DFT results

crystal, space group, method, result
Y3PdPt2In3, P-62m, r²SCAN, "ε″ (interband, 3 eV) 11; ε″ (interband, 5 eV) 7.6"
C15 UIr2, -, r²SCAN, "ε″ (interband, 0.5 eV) 60; ε″ (interband, 0.75 eV) 71; ε″ (interband, 1 eV) 56; ε″ (interband, 1.25 eV) 42; ε″ (interband, 1.5 eV) 49; ε″ (interband, 2 eV) 36"
Y2Ni2Ag, Cmmm, r²SCAN, "ε″ (interband, 0.5 eV) 68; ε″ (interband, 0.75 eV) 35; ε″ (interband, 1 eV) 28; ε″ (interband, 1.25 eV) 23; ε″ (interband, 1.5 eV) 23; ε″ (interband, 2 eV) 17"
PrPdGa, Pnma, r²SCAN, "ε″ (interband, 3 eV) 10; ε″ (interband, 5 eV) 6.9"
Ba2YS3, C2/m, r²SCAN+rVV10, "ε″ (interband, 0.5 eV) 7.4; ε″ (interband, 0.75 eV) 2.1; ε″ (interband, 1 eV) 1.2; ε″ (interband, 1.25 eV) 0.73; ε″ (interband, 1.5 eV) 0.41; ε″ (interband, 2 eV) 0.22"
LaNi2Au3, P6/mmm, r²SCAN, "ε″ (interband, 0.5 eV) 98; ε″ (interband, 0.75 eV) 105; ε″ (interband, 1 eV) 56; ε″ (interband, 1.25 eV) 32; ε″ (interband, 1.5 eV) 24; ε″ (interband, 2 eV) 17"
Ti3PdN, I4/mcm, r²SCAN, "ε″ (interband, 0.5 eV) 35; ε″ (interband, 0.75 eV) 33; ε″ (interband, 1 eV) 36; ε″ (interband, 1.25 eV) 31; ε″ (interband, 1.5 eV) 26; ε″ (interband, 2 eV) 16"
Sr3Ga4, Cmcm, r²SCAN, "ε″ (interband, 0.5 eV) 84; ε″ (interband, 0.75 eV) 36; ε″ (interband, 1 eV) 25; ε″ (interband, 1.25 eV) 25; ε″ (interband, 1.5 eV) 25; ε″ (interband, 2 eV) 18"
La4IrS3, Cmmm, r²SCAN+rVV10, "ε″ (interband, 3 eV) 8.1; ε″ (interband, 5 eV) 6.6"
Y6Ag5Au, Cmmm, r²SCAN, "ε″ (interband, 3 eV) 5.4; ε″ (interband, 5 eV) 5.5"
Ta3GaB2, P63/mmc, r²SCAN, "ε″ (interband, 0.5 eV) 41; ε″ (interband, 0.75 eV) 39; ε″ (interband, 1 eV) 26; ε″ (interband, 1.25 eV) 21; ε″ (interband, 1.5 eV) 23; ε″ (interband, 2 eV) 23"
ZrMnCo2Ir2Al2, P-4m2, r²SCAN, "ε″ (interband, 3 eV) 19; ε″ (interband, 5 eV) 11"
Ti6V7, R-3m, r²SCAN, "ε″ (interband, 0.5 eV) 119; ε″ (interband, 0.75 eV) 67; ε″ (interband, 1 eV) 43; ε″ (interband, 1.25 eV) 40; ε″ (interband, 1.5 eV) 33; ε″ (interband, 2 eV) 34"
V5Fe3, P4/mmm, r²SCAN, "ε″ (interband, 0.5 eV) 56; ε″ (interband, 0.75 eV) 62; ε″ (interband, 1 eV) 54; ε″ (interband, 1.25 eV) 42; ε″ (interband, 1.5 eV) 36; ε″ (interband, 2 eV) 27"
Zr4Ni3Al16, P4/mmm, r²SCAN, "ε″ (interband, 0.5 eV) 81; ε″ (interband, 0.75 eV) 45; ε″ (interband, 1 eV) 32; ε″ (interband, 1.25 eV) 28; ε″ (interband, 1.5 eV) 25; ε″ (interband, 2 eV) 19"
Sr2Pt3ZnAl4, P-4m2, r²SCAN, "ε″ (interband, 3 eV) 4.4; ε″ (interband, 5 eV) 6.0"